Computed values

β-carborundum, nitrogen incorporated on the carbon sublattice
functional: DD-RSH-CAM
remark: further charges may be stable
transition level above valence band (+1/0): 2.41 eV
experimental value: SiC (3C, F-43m): defect level below the conduction band 55 meV, or 0.055 eV (for N, donor, C site)